With HSE, we obtain for substitutional Mo on the Hf site (Mo_Hf) in monoclinic hafnium oxide (charge 0, spin 1, about C1 symmetry, nucleus: Hf with 7 O at 2.04 to 2.25 Å, 3.41 Å from the atom with the most spin) (remark: hardly checked against measurements for such a metal; the isotropic part lacks core polarization) a smallest-magnitude principal value of the ¹⁷⁷Hf hyperfine tensor of 7.20 MHz, an intermediate-magnitude principal value of the ¹⁷⁷Hf hyperfine tensor of 7.62 MHz and a ¹⁷⁷Hf A-tensor eigenvalue of largest magnitude of 8.39 MHz.

With HSE, we obtain for a vacant O site (Va_O) in HZO in Pc (polar orthorhombic phase, Hf and Zr in alternate (001) planes, charge +1, spin 1/2, on the O site with 1 Hf and 2 Zr at a mean 2.11 Å, about C1 symmetry, nucleus: Hf with 6 O at 2.03 to 2.18 Å, 3.92 Å from the atom with the most spin) (remark: the isotropic part lacks core polarization) a smallest-magnitude principal value of the ¹⁷⁷Hf hyperfine tensor of 77.8 MHz, an intermediate-magnitude principal value of the ¹⁷⁷Hf hyperfine tensor of 79.2 MHz and a ¹⁷⁷Hf A-tensor eigenvalue of largest magnitude of 101 MHz.